Calculated properties

substitutional Al on the Si site near the interface of Si₃N₄ on the polar faces of Al₀.₂₅Ga₀.₇₅N (1.7 Å into the amorphous Si3N4 from interface 1, the metal face, (0001), of Al0.25Ga0.75N against Si3N4, at a site bonded to 4 N, Fermi level at the VBM of Al0.25Ga0.75N, against fcc Al and Si) was studied in HISS (remark: one site in one model; a hybrid's energy for a metal is a doubtful reference; not checked against measurements), where its formation energy (charge +1) equals 0.75 eV, its formation energy (charge 0) equals 1.62 eV and its formation energy (charge -1) equals 3.24 eV.
Within r2SCAN+rVV10, an unsupported 8-cation-layer (011) slab cleaved from ferroelectric o-Hf₀.₅Zr₀.₅O₂ (Pca21) (+1.5% in-plane biaxial strain, no adsorbates, polar axis along [001], Hf and Zr on alternating planes) (remark: not checked against measurements; it may have no barrier to the lower form; only metastable) is found to have a polar displacement in the film's middle as a share of the bulk's (along the bulk's direction) of 66 %, a polar displacement of the cations relative to the anions in the film's middle (in-plane magnitude) of 0.200 Å and a polar displacement of the cations relative to the anions in the film's middle (toward the positive face) of 0.059 Å.
Within LAK on r2SCAN geometries, an O atom (bonded to 1 In, 2 Ga and 1 Zn; 3.44 Å from the defect) at interstitial H (charge +1; as a hydroxyl; nearest metals Zn at 2.3 Å, Zn at 2.6 Å, In at 2.7 Å, Ga at 2.7 Å and Zn at 2.7 Å) in amorphous InGaZnO4 (cooled at 270 K/ps) (remark: such values missed their lab check; a learned potential made the glass) is found to have a quadrupole coupling C_Q of ¹⁷O of 2.95 MHz.
a bilayer of GaSe-type Ga2SeTe (Te-Ga-Ga-Se from the bottom) on ZrSe2 midway between AbC AccA and AbC BaaB stacking (stacking written from the bottom layer up, anion sites capitalized, lattice mismatch fully accommodated by strain) was studied in HSE06-D3(BJ) on r2SCAN+rVV10 geometries (remark: not checked against measurements), where its electrostatic potential step (vacuum above minus below) equals -262.6 mV.
Within RPBE//r2SCAN+rVV10, the reaction Cl(g) → Cl(surface) on initially bare Si(111), with adatoms and rest atoms (2×2), after adsorbing 1.3 Cl per nm² (1.53 nm² cell) (remark: r2SCAN+rVV10 missed its lab check on metals) is found to have a mean reaction energy (from zero up to this coverage) of -3.57 eV.
the cleavage of the Si–O bond by H₃PO₄ in water for the SiH(GeH₃)₂-OH cluster model of SiGe (extra explicit waters: 3, etchant: 1 M, mechanism: associative, path: alternative to the lowest found) was studied in LC-ωPBE-D3(BJ)/SMD//B3LYP-D4 (remark: this method missed its lab check; rough, as a constrained structure stands in for a saddle), where its Gibbs energy barrier at 25 °C (largest rise from the reactants or any minimum reached first) equals 59.1 kJ/mol.
Within LDA, Gd-doped polar orthorhombic HfO₂ (Pca2₁) with Gd on 12.5% of cation sites and charge-compensating vacancies on 3.12% of O sites ((111) film, 0% biaxial strain, Hf₂₈Gd₄O₆₂ SQS cell, single domain, axis 1 = long axis, axis 3 ∥ P (fluorite reference)) (remark: not checked against measurements) is found to have a piezoelectric constant d33,f of a clamped film (along its normal) of 0.26 pm/V.
An O atom (neighbours Zn at 1.94 Å (which has 4 O), In at 2.10 Å (5 O), Zn at 2.15 Å (4 O), Zn at 2.18 Å (5 O), Zn at 2.26 Å (5 O)) in amorphous In-Zn-O with In:Zn = 1:2 (undefected host, quenched structure no. 5) was studied in r2SCAN ΔSCF (remark: not checked against measurements; a learned potential made the glass), where its core-level O 1s binding-energy shift (relative to its element's mean in the defect-free film) equals 0.08 eV.
Within r2SCAN on r2SCAN+rVV10 geometries, a surface Cu atom (bonded to O, and to O of the adsorbate; 0.6 Å below the adsorbate-free surface's top heavy atom) beside intact adsorbed acetylacetone (enol) on clean Cu₂O(111) surface (surface concentration Γ = 0.81 nm⁻²) (remark: another termination may be more stable; the surface is metastable, as it has a lower form; includes a rearrangement of the slab) is found to have a Bader charge of Cu (ground state) of 0.58 e and a Bader charge of Cu (with the core hole, counting its charge) of 1.14 e.
Within r²SCAN, Mg-doped polar orthorhombic HfO₂ (Pca2₁) with Mg on 6.25% of cation sites and charge-compensating vacancies on 3.12% of O sites ((111) film, -2% biaxial strain, Hf₃₀Mg₂O₆₂ SQS cell, single domain, axis 1 = long axis, axis 3 ∥ P (fluorite reference)) (remark: not checked against measurements) is found to have a piezoelectric constant e33 of -1.09 C/m², a piezoelectric constant e31 of -0.86 C/m², a piezoelectric constant e32 of -1.16 C/m², a piezoelectric constant e15 of -0.06 C/m² and a piezoelectric constant e24 of 0.66 C/m².
Within LAK on r2SCAN geometries, a Ga atom (bonded to 5 O; to 4 O without the defect; 2.77 Å from the defect) at an O vacancy holding one H (charge +1; as H on metal; the missing O was bonded to 2 Ga and 1 Zn; nearest metals Ga at 1.7 Å, Zn at 2.1 Å, Ga at 2.8 Å, Zn at 2.9 Å and In at 3.4 Å) in amorphous In-Ga-Zn-O (In:Ga:Zn = 2:1:2) (remark: such values missed their lab check; a learned potential made the glass; includes a lasting rearrangement of the glass; the sign means little, as η is near 1) is found to have a quadrupole coupling C_Q of ⁷¹Ga of -22.4 MHz.
Within r²SCAN, boron nitride [P6₃mc, No. 186] (hexagonal wurtzite, shear plane (0001), shear direction [11̄00], cell otherwise free to deform) (remark: not checked against measurements; in r2SCAN an instability sets in before the peak) is found to have an engineering shear strain at the peak stress of 31.5 %.
Within DD-r2SCAN, a titanium-for-hafnium substitution adjacent to a silicon-on-hafnium antisite defect (Ti_Hf–Si_Hf) in hafnon (hafnium silicate) (most favourable atomic arrangement for each defect charge) (remark: not checked against measurements) is found to have a relaxation volume (charge -1, Fermi level at the valence band top) of -9.7 Å³ and a relaxation volume (charge -1, Fermi level at the conduction band bottom) of -13.6 Å³.
A nitrogen-for-oxygen substitution adjacent to a magnesium-for-gallium substitution (N_O–Mg_Ga) in β-gallium oxide (charge +3, spin 1/2, on the O site with 3 Ga at a mean 1.91 Å and the Ga site with 6 O at a mean 2.00 Å, about C1 symmetry, nucleus: Mg with 5 O at 1.93 to 2.17 Å, part of the defect, 2.62 Å from the atom with the most spin) was studied in r2SCAN on HSE06 geometries, where its net spin on the atom (in its Voronoi cell) equals 0.006 electrons.
Within LAK on r2SCAN geometries, an In atom (bonded to 6 O; 2.86 Å from the defect) at an O vacancy holding two H (charge +2; as one H on metal and a hydroxyl; the missing O was bonded to 2 In and 2 Ga; nearest metals Ga at 2.0 Å, In at 2.3 Å, Ga at 2.3 Å, In at 3.0 Å and In at 3.3 Å) in amorphous In-Ga-O with In:Ga = 1:1 (remark: such values missed their lab check, which had only other elements; a learned potential made the glass) is found to have a quadrupole coupling C_Q of ¹¹⁵In of 107 MHz.
Within binary-encounter-Bethe (BEB) theory on G0W0 levels//ωB97X-D3(BJ), gaseous Rh(thd)(CO)2 (name: dicarbonyl(2,2,6,6-tetramethyl-3,5-heptanedionato)rhodium) (remark: not checked against measurements) is found to have a peak total electron-impact ionization cross section of 45.3 Å² and an electron energy at the peak of the ionization cross section of 78 eV.
A C atom (bonded to 2 H and 2 C; one of 2 alike) of intact adsorbed BuOH on bare Mo(110) slab (surface concentration Γ = 0.89 nm⁻²) was studied in RPBE ΔSCF on r2SCAN+rVV10 geometries (remark: not checked against measurements), where its core-level C 1s binding-energy shift (relative to C bonded to 2 H and 2 C in gaseous BuOH, a mean over 2 such atoms, after adding the adsorbate-free surface's work function) equals -0.79 eV.
single Pb atom on freestanding 1H-MoTe₂ monolayer with one Te vacancy in the top Te layer (adsorption site on approach from below) was studied in r2SCAN+rVV10, where its Bader charge of Pb equals 0.46 e, its Hirshfeld moment of Pb equals 0.71 μB, its net spin moment equals 0.0 μB and its shortest Pb-Te distance equals 2.99 Å.
Within r2SCAN ΔSCF on r2SCAN+rVV10 geometries, a C atom (in C4H10InO3; bonded to 3 H and C; one of 2 alike) of the adsorbed product of the step O-InEt2* + O3 → O-InEt(OOOEt)* (earlier: InEt3 binds at O-H and loses Et as C2H6) on (101) surface of α-cristobalite SiO₂ with a single-silanol density of 4.9 nm⁻² (surface concentration Γ = 0.61 nm⁻²) (remark: its lab check passed, but had no case like this; the product may have lower forms) is found to have a core-level C 1s binding energy (from the vacuum level of the adsorbate-free surface, calibrated to one measured line) of 290.31 eV.
H diffusing along the (202̄1)[12̄10] STGB of hcp Ru was studied in r²SCAN (remark: this method missed its lab check), where its activation energy including any defect formation (along [1-210]) equals 0.10 eV, its activation energy including any defect formation (along [10-1-4]) equals 0.87 eV, its activation energy in the easiest direction minus the bulk's equals -0.42 eV and its activation energy in the easiest direction minus the bulk's, plus the segregation energy equals -0.67 eV.
Within HSE06, a tantalum interstitial defect (Taᵢ) in Al₇BN₈ [Cm, No. 8] (alloy with ordered site occupancies) (remark: a lower state may be missing; the guest may have taken a host atom's site; spin-orbit coupling matters here, and is left out; less sure for a partly filled d or f shell; the host's gap may be too narrow; this method missed its lab check) is found to have a transition level above valence band (+3/+2) of 2.57 eV, a transition level below conduction band (+3/+2) of 2.47 eV, a transition level above valence band (+2/0) of 2.92 eV and a transition level below conduction band (+2/0) of 2.12 eV.
Os on Mg's site in MgO [Fm-3m] (charge +2, spin 1, about D4h symmetry, nucleus: O with 6 Mg at 2.09 to 2.13 Å, 3.62 Å from the atom with the most spin, mean of 8 alike) was studied in r2SCAN on HSE06 geometries (remark: in a test radical the isotropic part was over 25% off the all-electron value), where its isotropic ¹⁷O hyperfine coupling a equals -0.23 MHz and its axial ¹⁷O hyperfine coupling b (A∥ = a + 2b) equals -0.18 MHz.
Within ωB97M-V/SMD//B3LYP-D4, the third transition state in the aqueous oxidation of the Ge-Si bond of Ge(OSiH3)2(SiH3)-SiH3 (a cluster model of SiGe under its native oxide) by H2O2 (3 further explicit waters, etchant at 1 mol/L, multistep oxidation; at this point: Ge-O forms, O-O breaks and 2 H transfers) is found to have a Ge-Si Wiberg bond order (bond to the leaving group) of 0.18, an intrinsic atomic orbital charge on the central Ge of 0.50 e, an intrinsic atomic orbital charge on the leaving Si of 0.93 e and a Ge-O Wiberg bond order (forming bond) of 0.07.
Within r²SCAN, bulk GaN (P63mc) in which yttrium occupies 6.25% of the gallium positions (impurity density 2.7×10²¹ cm⁻³) (neutral dopants arranged periodically, fixed undoped r2SCAN cell, without spin-orbit interaction) (remark: not checked against measurements) is found to have a band velocity relative to the undoped band's (corrected for the array's band folding, conduction band, at the level that one electron per dopant would reach) of 0.98, a spectral weight kept by the unfolded band (conduction band, at the level that one electron per dopant would reach) of 89 %, a share of the band on Y (conduction band, at the level that one electron per dopant would reach) of 3.1 % and a share of the band on the replaced atom before doping (conduction band, at the level that one electron per dopant would reach) of 2.2 %.
Within binary-encounter-Bethe (BEB) theory on G0W0 levels//ωB97X-D3(BJ), gaseous BCl2(SMe) (name: dichloro(methanethiolato)borane) (remark: not checked against measurements) is found to have an electron-impact ionization rate coefficient (Maxwellian electrons, kT = 2 eV) of 3.2e-16 m³/s, an electron-impact ionization rate coefficient (Maxwellian electrons, kT = 3 eV) of 2.9e-15 m³/s, an electron-impact ionization rate coefficient (Maxwellian electrons, kT = 5 eV) of 2e-14 m³/s and an electron-impact ionization rate coefficient (Maxwellian electrons, kT = 10 eV) of 1.1e-13 m³/s.
the second intermediate in the aqueous oxidation of the Ge-Ge bond of GeH(GeH3)(OH)-GeH3 (a cluster model of germanium) by H2SO5 (3 further explicit waters, etchant at 1 mol/L, its parts already together, multistep oxidation; at this point: adduct) was studied in ωB97M-V/SMD//B3LYP-D4, where its Ge-Ge Wiberg bond order (bond to the leaving group) equals 0.96, its intrinsic atomic orbital charge on the central Ge equals 0.51 e and its intrinsic atomic orbital charge on the leaving Ge equals 0.29 e.
an isolated Co adatom on Ta(110) whose top layer contains Pt at a fraction of 1/4 was studied in transition-state theory on r2SCAN+rVV10 (remark: not checked against measurements; the added element's arrangement is assumed; the prefactor is assumed, and may be tenfold off), where its rate per path of exchange with a surface atom (25 °C) equals 0.00010 s⁻¹, its rate per path of exchange with a surface atom (100 °C) equals 0.23 s⁻¹, its rate per path of exchange with a surface atom (250 °C) equals 1600 s⁻¹ and its rate per path of exchange with a surface atom (400 °C) equals 210000 s⁻¹.
Within r2SCAN+rVV10, polar orthorhombic (Pca21) Hf0.75Zr0.25O2 with Ga on 12.5% of the cation sites and compensating vacancies on 3.12% of the O sites (stress-free, one quasi-random Hf21Zr7Ga4O62 cell, uniform polarization reversal with the polar and spacer layers swapping roles) (remark: this method missed its lab check; real films switch at far lower fields) is found to have an intrinsic coercive field from the path's steepest slope (forward) of 12.9 MV/cm and an intrinsic coercive field from the path's steepest slope (backward) of 6.4 MV/cm.
An O atom (bonded to 2 In, 1 Ga and 1 Zn; 2.92 Å from the defect) at an O vacancy (charge 0; the missing O was bonded to 2 In and 2 Zn; nearest metals In at 1.5 Å, Zn at 1.8 Å, Zn at 2.2 Å, Ga at 3.0 Å and In at 3.1 Å) in amorphous In-Ga-Zn-O (In:Ga:Zn = 1:1:4) was studied in r²SCAN (remark: not checked against measurements; a learned potential made the glass; with the core hole its sign may differ), where its initial-state O 1s binding-energy shift (relative to its element's mean in the defect-free film) equals 0.24 eV and its initial-state O 1s binding-energy shift (relative to the same atom without the defect) equals 0.23 eV.
Within PBEsol ΔSCF on r2SCAN geometries, Hf on Zr's site next to Si on Zr's site in monoclinic ZrO2 [P21/c] (charge 0, atom: Hf with 7 O at 2.04 to 2.27 Å, part of the defect) (remark: such values missed their lab check, which had only other elements; the frozen core may make Hf's shifts 10 to 20% too large) is found to have a core-level Hf 4f binding-energy shift (relative to Hf on Zr's site at charge 0) of -0.06 eV.
Within optB88-vdW//rev-vdW-DF2, the dissociation of adsorbed CHCCHCHO into adsorbed CHCHCCH and O on Rh(100) (remark: not checked against measurements) is found to have a reaction energy (each species adsorbed separately) of -0.05 eV.
A Ga atom (bonded to 5 O; 3.45 Å from the defect) at interstitial H (charge +1; as a hydroxyl; nearest metals Zn at 2.5 Å, Ga at 2.7 Å, In at 2.8 Å, Zn at 3.0 Å and Zn at 3.1 Å) in amorphous In-Ga-Zn-O (In:Ga:Zn = 1:3:6) was studied in r²SCAN (remark: such values missed their lab check; a learned potential made the glass), where its quadrupole coupling C_Q of ⁷¹Ga equals -7.7 MHz and its field-gradient asymmetry η equals 0.36.